DFT results

- wurtzite ZnO (P63mc), Ag on Zn's site next to Li on Zn's site, charge -1, spin 1/2, about Cs symmetry, nucleus: Ag with 4 O at 2.02 to 2.31 Å, part of the defect and with the most spin: PBEsol on HSE06 geometries (remark: transition-metal guests' couplings missed their lab check; the orbital term is left out, and may be large) ¹⁰⁷Ag isotropic hyperfine parameter A_iso -48.0 MHz, silver-107 anisotropic hyperfine interaction parameter b (with A∥ = a + 2b) -19.9 MHz